DFT results

Crystal; Symmetry; System; Functional; Remark; Result; experiment
hexagonal-diamond Ge; P63/mmc; Fe substituting for Ge, 1 in 48; r²SCAN; -; "lattice constant a 3.983 Å; unit cell dimension c 6.586 Å; average distance from the dopant site to its 4 nearest neighbors 2.301 Å; lattice volume change on a per-atom basis -0.722 %"; -
VPd2NiGe2; P-4m2; (0 0 1) surface plane, 13.3 Å slab; PBEsol; -; surface energy 0.98 J/m²; -
Cu3SnO4; I4mm; -; rev-vdW-DF2; -; "N(E) within ~0.4 eV of EF 0.499 states/eV per atom; spin polarisation in the vicinity of the Fermi level -3.05 %; highest spin magnetic moment among all atomic sites 0.386 Bohr magnetons"; -
Te2O3F2; P-1; -; PET-OMAD-S+D3(BJ) (machine-learned potential); -; V/N 13.4 Å³/atom; -
Mg2AuGaSe4; I-42m; (100) surface, 8.9 Å film; HSE06; -; surface energy 0.58 J/m²; -
InGaNAs; Pmc21; (110) surface, 13.2 Å film; HSE06; -; CBM depth below vacuum 4.45 eV; -
Mg4La2PtAg; Amm2; V_Ag^0, simulation box of 32 atoms; r²SCAN; -; "average displacement of first-nearest-neighbor atoms away from the defect site -0.028 Å; greatest distance moved by any host atom 0.129 Å"; -
Ir2HgO6; P-31m; -; PBEsol; -; "N(E) within ~0.4 eV of EF 0.709 states/eV per atom; highest spin magnetic moment among all atomic sites 0.001 Bohr magnetons; spin polarisation in the vicinity of the Fermi level 0.02 %"; -
Cr23C6; Fm-3m; Fe_Cr (12-fold site), on 1 of 23 sublattice sites; LDA; -; N(E) within ~0.4 eV of EF 0.863 states/eV per atom; -
TiV3; Cmcm; (0 1 0) surface plane, 8.6 Å slab; HSE06; -; N(E) within ~0.2 eV of EF 0.836 states/eV per atom; -
Ba2MgSeO6; Fm-3m; -; SOGGA; -; signed birefringence (nε − nω) 0.000; -
CrIr2; Cmcm; (001) surface, 10.6 Å film; HSE06; -; E_vac − EF 5.17 eV; -
FeZn2; Cmcm; (0 1 0) surface plane, 13.9 Å slab; r²SCAN; doubtful; E_vac − EF 4.19 eV; -
Nb3Mo5; Im-3m; Mo_Nb^0, 32-atom supercell, Nb-rich conditions; PET-OMat-S (machine-learned potential); -; defect formation enthalpy ΔHf 0.21 eV; -
GaAl2As3; Cmc21; -; LDA; -; "computed width of the largest electronic gap close to EF 1.221 eV; computed energy of the lowest unoccupied state relative to the highest occupied state 1.221 eV"; -
Mg4RhNi; I422; (1 0 0) surface plane, 12.4 Å slab; r2SCAN+rVV10; -; E_vac − EF 3.51 eV; -
Ti2TaNi2Al5; P4/mbm; (1 0 0) surface plane, 17.2 Å slab; LDA; -; E_vac − EF 3.93 eV; -
ordered Ba0.75Ca0.25Mg; P4/mmm; Mn_Mg (9-fold site), on 1 of 16 sublattice sites; r²SCAN; -; "lattice constant a 4.253 Å; unit cell dimension c 17.18 Å; average distance from the dopant site to its 9 nearest neighbors 3.550 Å; lattice volume change on a per-atom basis -0.655 %"; -
rhombohedral tetraaluminium tricarbide; R-3m; Na_Al (1-fold site), doped with 6.25% sodium; PBEsol+D3(BJ)+SOC; doubtful: the moment doesn't fit the electron count, so bands are partly filled on this k-mesh; "computed width of the largest electronic gap close to EF 1.593 eV; computed energy of the lowest unoccupied state relative to the highest occupied state 0.000 eV"; undoped Al4C3 (R-3m): band gap 2.0 eV (approximate value)
scheelite-type yttrium vanadate; -; O_i^0, 24-atom cell, chemical potentials of the pure elements; LDA; doubtful: it includes the strain energy of another functional's geometry; defect formation enthalpy ΔHf 1.10 eV; -
ZrHf3TaCo; Imm2; -; r²SCAN; doubtful; V/N 19.8 Å³/atom; -
Al5P4Sb; I-4; (100) surface, 17.7 Å film; HSE06; -; computed Eg 1.24 eV; -
ScHfN2; R-3m; -; PBEsol; -; V/N 11.3 Å³/atom; -
AuAl; Pnma; Ga_Au, doped with 12.5% gallium; r²SCAN; doubtful: the cells may differ in a second way, such as a distortion that only some of them made, so their differences needn't come from the stated change; "lattice constant a 6.464 Å; length of lattice vector b 3.408 Å; unit cell dimension c 6.262 Å; average distance from the dopant site to its 10 nearest neighbors 2.841 Å; lattice volume change on a per-atom basis -0.159 %"; -
mercury polonide; P3121; Cd_Hg, doped with 3.7% cadmium; HSE06; doubtful: the step to a band edge, which was taken from another method's bands, may not hold here; "computed width of the largest electronic gap close to EF 0.540 eV; computed energy of the lowest unoccupied state relative to the highest occupied state 0.540 eV"; -
SrPt3P; C2/m; -; WC; -; N(E) within ~0.4 eV of EF 0.404 states/eV per atom; -
Ca2RhPt3; R-3m; Ir_Pt, on 1 of 12 sublattice sites; r²SCAN; -; energy of substitution 0.69 eV; -
melilite-type Sr2ZnGe2OS6; -; N_S (next to 1 Ge), on 1 of 12 sublattice sites; PBEsol+D3(BJ); -; "net spin magnetisation per cell 1 Bohr magnetons; highest spin magnetic moment among all atomic sites 0.775 Bohr magnetons"; -
HfRuPdGa; I-4m2; (1 0 0) surface plane, 6.3 Å slab; r2SCAN+rVV10; -; N(E) within ~0.2 eV of EF 0.711 states/eV per atom; -
Ga2Al4As5Sb; R3; Zn substituting for Ga (next to 4 As), 1 in 8; r2SCAN+rVV10; -; energy of substitution 0.79 eV; -
Tl2HSBr; P21/m; (1 0 0) surface plane, 12.0 Å slab; r²SCAN; -; CBM depth below vacuum 2.76 eV; -
Ag5Cu; P-3m1; Mn_Cu, on 1 of 4 sublattice sites; HSE06; doubtful; energy of substitution -0.42 eV; -